Computed values

Compound; Case; Method; Remark; Adsorption energy (negative values indicate binding) [eV]
H2 adsorbed on Ru(0001) precovered with 2.9 PF3 per nm²; 1.02 nm² cell; optB88-vdW//rev-vdW-DF2; the same calculation in rev-vdW-DF2 missed its lab check on clean surfaces; -0.46